First-principles data

WNbB3 [Cmcm, #63] by DFT (r2SCAN) → absorptive part of the interband relative permittivity at 0.5 eV 76, absorptive part of the interband relative permittivity at 0.75 eV 73, absorptive part of the interband relative permittivity at 1 eV 63, absorptive part of the interband relative permittivity at 1.25 eV 57, absorptive part of the interband relative permittivity at 1.5 eV 39, absorptive part of the interband relative permittivity at 2 eV 23
PtY2Sb [Amm2, #38] by r²SCAN+rVV10 → absorptive part of the interband relative permittivity at 0.5 eV 13, absorptive part of the interband relative permittivity at 0.75 eV 16, absorptive part of the interband relative permittivity at 1 eV 12, absorptive part of the interband relative permittivity at 1.25 eV 13, absorptive part of the interband relative permittivity at 1.5 eV 12, absorptive part of the interband relative permittivity at 2 eV 16
AlZn4Cu5 [P4/mmm, #123] by DFT (r2SCAN) → absorptive part of the interband relative permittivity at 0.5 eV 87, absorptive part of the interband relative permittivity at 0.75 eV 20, absorptive part of the interband relative permittivity at 1 eV 11, absorptive part of the interband relative permittivity at 1.25 eV 5.5, absorptive part of the interband relative permittivity at 1.5 eV 3.7, absorptive part of the interband relative permittivity at 2 eV 4.8
Al5CrY [P4/mmm, #123] by DFT (r2SCAN) → absorptive part of the interband relative permittivity at 3 eV 19, absorptive part of the interband relative permittivity at 5 eV 9.3
Pt4BiP [C2/m] by DFT (r2SCAN) → absorptive part of the interband relative permittivity at 3 eV 15, absorptive part of the interband relative permittivity at 5 eV 10
Al2AuSc3 [P4/mmm, #123] by DFT (r2SCAN) → absorptive part of the interband relative permittivity at 0.5 eV 33, absorptive part of the interband relative permittivity at 0.75 eV 36, absorptive part of the interband relative permittivity at 1 eV 36, absorptive part of the interband relative permittivity at 1.25 eV 29, absorptive part of the interband relative permittivity at 1.5 eV 28, absorptive part of the interband relative permittivity at 2 eV 21
Al2AuCu [Pmm2, #25] by DFT (r2SCAN) → absorptive part of the interband relative permittivity at 3 eV 15, absorptive part of the interband relative permittivity at 5 eV 5.3
BiAg5Se6 [C2/m, #12] by DFT (r2SCAN) → absorptive part of the interband relative permittivity at 0.5 eV 73, absorptive part of the interband relative permittivity at 0.75 eV 41, absorptive part of the interband relative permittivity at 1 eV 23, absorptive part of the interband relative permittivity at 1.25 eV 16, absorptive part of the interband relative permittivity at 1.5 eV 9.8, absorptive part of the interband relative permittivity at 2 eV 6.6
Mg2Ag3Zn [Cmmm] by DFT (r2SCAN) → absorptive part of the interband relative permittivity at 0.5 eV 85, absorptive part of the interband relative permittivity at 0.75 eV 32, absorptive part of the interband relative permittivity at 1 eV 12, absorptive part of the interband relative permittivity at 1.25 eV 5.6, absorptive part of the interband relative permittivity at 1.5 eV 4.2, absorptive part of the interband relative permittivity at 2 eV 8.7
Ag2Sn3Se6 [C2/m] by DFT (r2SCAN) → absorptive part of the interband relative permittivity at 3 eV 8.7, absorptive part of the interband relative permittivity at 5 eV 11
AgS2 [P2/c] by DFT (r2SCAN) → absorptive part of the interband relative permittivity at 3 eV 3.4, absorptive part of the interband relative permittivity at 5 eV 4.3
Al3Pt2MgLa2 [Cm, #8] by DFT (r2SCAN) → absorptive part of the interband relative permittivity at 0.5 eV 57, absorptive part of the interband relative permittivity at 0.75 eV 32, absorptive part of the interband relative permittivity at 1 eV 29, absorptive part of the interband relative permittivity at 1.25 eV 26, absorptive part of the interband relative permittivity at 1.5 eV 24, absorptive part of the interband relative permittivity at 2 eV 20